C$_{16}$H$_6$F$_4$N$_2$O$_2$ (#14), under 2 GPa pressure | rVV10 (remark: without LO-TO splitting) | ω$_{max}$(Γ) 3314 cm^-1
LiTiCoSn (#216) | DFT-LDA (remark: without LO-TO splitting) | ω$_{max}$(Γ) 470 cm^-1
ScKSnS$_4$ (#74) | PET-OMat-S (machine-learned potential) (remark: without LO-TO splitting) | ω$_{max}$(Γ) 314 cm^-1
CrPt (#51) | PET-OMat-S (machine-learned potential) (remark: not the ground state; without LO-TO splitting) | ω$_{max}$(Γ) 254 cm^-1
Rb2TlAuH6 (Fm-3m) | WC (remark: without LO-TO splitting) | ω$_{max}$(Γ) 1291 cm^-1
Rb$_2$GeSb$_2$ (#72) | SevenNet-0+D3(BJ) (machine-learned potential) (remark: without LO-TO splitting) | ω$_{max}$(Γ) 198 cm^-1
CsRbBrI (#123) | r²SCAN+D4 (remark: without LO-TO splitting) | ω$_{max}$(Γ) 88 cm^-1
Y2Ni3InGe4 (P-4m2) | GGA-PBEsol (remark: without LO-TO splitting) | ω$_{max}$(Γ) 297 cm^-1
PdSi$_4$ (#68) | MACE-MPA-0 (machine-learned potential) (remark: doubtful: it relaxed to a cell whose proportions differ from the given one's by over 8%; without LO-TO splitting) | ω$_{max}$(Γ) 317 cm^-1
Ba$_3$Cu$_4$Sb$_4$ (#12) | MACE-MPA-0 (machine-learned potential) (remark: without LO-TO splitting) | ω$_{max}$(Γ) 161 cm^-1
CoAg$_6$ (#166) | PET-OMat-S (machine-learned potential) (remark: without LO-TO splitting) | ω$_{max}$(Γ) 159 cm^-1
GeSi$_5$ (#164), ε = +2% along [0001], all other strain components zero | Tersoff (force field) (remark: without LO-TO splitting) | ω$_{max}$(Γ) 516 cm^-1
ZrCu$_4$Zn (#216) | PET-OMat-S (machine-learned potential) (remark: without LO-TO splitting) | ω$_{max}$(Γ) 335 cm^-1
MnCoPtAl (#216) | SevenNet-l3i5 (machine-learned potential) (remark: without LO-TO splitting) | ω$_{max}$(Γ) 241 cm^-1
Mo$_2$CrS$_2$Se$_4$ (#156) | r²SCAN+rVV10 (remark: not the ground state; doubtful; without LO-TO splitting) | ω$_{max}$(Γ) 466 cm^-1
C6H8N2O2 (P21/c), at 4 GPa | r²SCAN+D3(BJ) (remark: without LO-TO splitting) | ω$_{max}$(Γ) 3212 cm^-1